Simulation summary

β-Si3N4(0001) surface terminated with 6.0 OH nm⁻² and 6.0 NH nm⁻², reaction C3H9Si* + H2 → C3H10Si + H* at a full inhibitor layer of (dimethylamino)trimethylsilane (bound by SiMe3(NMe2) + H* → SiC3H9* + C2H7N; 2.0 per nm²), 1.50 nm² cell, gas at 10 Pa by transition-state theory on HSE06-D3(BJ)//r²SCAN+rVV10 (remark: r2SCAN+rVV10 missed its lab check on layers' densities and losses; the slab has a lower form) => lg(r_net / s⁻¹) per site, competing pathways excluded, T = 150 °C -28.9, lg(r_net / s⁻¹) per site, competing pathways excluded, T = 250 °C -22.8, lg(r_net / s⁻¹) per site, competing pathways excluded, T = 350 °C -18.7, lg(r_net / s⁻¹) per site, competing pathways excluded, T = 450 °C -15.7
the reaction CH3CHC(O)CHC* + O* → CH2CHC(O)CHC* + OH* on Ru(0001) by r²SCAN+rVV10//rev-vdW-DF2 (remark: not checked against measurements) => Δ_rE for separately adsorbed species 0.27 eV
phosphorus substituting for nitrogen at the 180-degree domain wall on (10-10) in wurtzite GaN, the zigzag inversion boundary IDB*, charge 0, one defect per 99 Å² of wall by r²SCAN+rVV10 (remark: not checked against measurements) => defect–domain-wall binding energy (positive = attractive) 0.018 eV, magnitude of the energy change of the defect from one domain to the other 0.000 eV
bare RuAl(110) surface, F atom (bonded to Al and Ru of the surface) of reacted SF4 (split into FS (on Ru), F (on Al) and 2 × F (on Al and Ru)), coverage 1.00 per nm² by RPBE ΔSCF on r²SCAN+rVV10 geometries (remark: not checked against measurements; other products may be lower) => F 1s CLS w.r.t. site-averaged S-bound F in SF4(g) (adsorbate-free surface WF added) -5.02 eV
bond scission of adsorbed CH3NH that gives CH3* and NH* on the Si-terminated (110) surface of Mo5Si3 by harmonic transition-state theory on r²SCAN+rVV10//rev-vdW-DF2 (remark: the same calculation in rev-vdW-DF2 missed its lab check on barriers) => log10 of the rate constant of the forward reaction in s⁻¹ at 200 °C -12.5, log10 of the rate constant of the forward reaction in s⁻¹ at 300 °C -7.9, log10 of the rate constant of the forward reaction in s⁻¹ at 400 °C -4.6, log₁₀(k_−1/s⁻¹), reverse step, per site with θ = 1 for each reacting adsorbate, T = 300 °C -13.0
wurtzite AlN with Ca on 16.7% of the cation sites and Ti on 16.7% of the cation sites, (0001) film at -3% biaxial strain, one quasi-random Al32Ca8Ti8N48 cell, single domain by PBEsol (remark: the same calculation in r2SCAN+rVV10 missed its lab check) => piezoelectric strain coefficient d33,f of a clamped thin film, normal to the film plane 3.57 pm/V
CH3NCH on W(110) by rev-vdW-DF2 => q_Bader(ads) -1.07 e, work function change upon adsorption at one adsorbate per 1.14 nm² -0.68 eV, maximum harmonic vibrational wavenumber of the adsorbate 3013 1/cm
bare Cu(111), reaction MoF6 → MoF5* + F*, 0.88 nm² cell, gas at 10 Pa by transition-state theory on r²SCAN+rVV10 (remark: this method missed its lab check on sticking probabilities; the product can fall back, so it assumes a further step that takes 1 s) => lg(r_net / s⁻¹) per site, competing pathways excluded, T = 150 °C -7.7, lg(r_net / s⁻¹) per site, competing pathways excluded, T = 250 °C -6.2, lg(r_net / s⁻¹) per site, competing pathways excluded, T = 350 °C -5.3, lg(r_net / s⁻¹) per site, competing pathways excluded, T = 450 °C -5.6
solid Al(C5H6ClO2)3 (C5H6ClO2 has SMILES CC(=O)C(Cl)=C(C)[O-]), molecular crystal, space group C2/c, 2 formula units per primitive cell by r²SCAN-D4//rev-vdW-DF2 (remark: the same calculation in rev-vdW-DF2 missed its lab check on differences between like compounds) => ΔE_sub (static, no vibrations) 135.9 kJ mol⁻¹, sublimation enthalpy at 298 K from the static energy with a −2RT correction 131.0 kJ mol⁻¹, static sublimation energy (D4 dispersion term only) 89.7 kJ mol⁻¹
N_O in amorphous In-Ga-Zn-O (In:Ga:Zn = 1:2:1), at an O site originally bonded to Ga at 1.88 Å, Ga at 1.93 Å, Ga at 1.98 Å, Fermi level at the conduction band minimum, against ½N2 and ½O2 by r2SCAN (remark: a learned potential made the glass; not checked against measurements, and a related check on crystals missed; one site in one model) => defect formation energy, q = +1 5.12 eV
gas-phase dissociation RhCp(C2H4)⁺ → Rh(C2H4) + Cp⁺ by ωB97M-V//ωB97X-D3(BJ) (remark: not checked against measurements) => reaction energy for dissociation at 0 K 4.85 eV
a-InGaZnO (In:Ga:Zn = 4:1:1), In atom (bonded to 5 O and 1 H; to 5 O without the defect; 2.23 Å from the defect) at an O vacancy holding one H (charge -1; as H on metal; the missing O was bonded to 4 In; nearest metals In at 1.8 Å, In at 2.0 Å, In at 2.6 Å, In at 2.8 Å and In at 3.4 Å) by r2SCAN (remark: such values missed their lab check, which had only other elements; a learned potential made the glass; it may ionize in a larger cell; metals trap two of the electrons, and in HSE06 such forms are almost never as stable as charge +1) => ¹¹⁵In quadrupole coupling C_Q (eQV_zz/h) -208 MHz, quadrupolar asymmetry 0.79